AlN, point defect Mn_Al, charge 0, spin 2, about C3v symmetry, nucleus: Al with 4 N at 1.89 to 1.90 Å, 3.06 Å from the atom with the most spin, mean of 3 alike by DD-PBE0 on HSE06 geometries (remark: the isotropic part lacks core polarization) => isotropic hyperfine parameter a for ²⁷Al 1.66 MHz, ²⁷Al anisotropic hyperfine constant b (A∥ = a + 2b) 0.69 MHz
α-Al2O3 [R-3c], point defect Ta_Al, charge +1, spin 1/2, about C1 symmetry, nucleus: Al with 6 O at 1.84 to 1.98 Å, 3.29 Å from the atom with the most spin by HSE06 (remark: the isotropic part lacks core polarization) => isotropic hyperfine parameter a for ²⁷Al 22.3 MHz, ²⁷Al anisotropic hyperfine constant b (A∥ = a + 2b) 1.33 MHz